[r2SCAN+rVV10] BiSbTe3 in R3m: average volume per atom = 34 Å³ per atom